Computed values

## amorphous Si3N4 with 4.3 NH2 and 4.3 NH per nm², reaction MoF6 → MoF5* + F* at a full inhibitor layer of acetic acid (bound by AcOH + NH2* → C2H3O2* + NH3; 4.3 per nm²), less one molecule per cell,, 1.16 nm² cell
r2SCAN+rVV10 results
remark: one patch of a glass that a learned potential made; the slab has a lower form
d(Mo–N) of the reacting pair at the TS: 2.02 Å
d(F–Si) of the reacting pair at the TS: 1.80 Å
d(Mo–F) of the reacting pair at the TS: 2.22 Å
d(N–Si) of the reacting pair at the TS: 2.13 Å